Calculated properties

Ba3Sb2O8 (R-3m)
functional: hybrid DFT (HSE06)
calculated minimum direct energy gap: 4.64 eV
calculated band gap with SOC: 4.62 eV

Na2ReBr6 (R-3)
functional: hybrid DFT (HSE06)
calculated minimum direct energy gap: 2.86 eV